- SrIrF6 in P-1: DFT (r2SCAN) 5d-projected electron count per Ir site in the occupied bands 6.4, occupied Ir 5d band center relative to the valence band maximum -3.20 eV, 2p-projected electron count per F site in the occupied bands 5.6, occupied F 2p band center relative to the valence band maximum -4.50 eV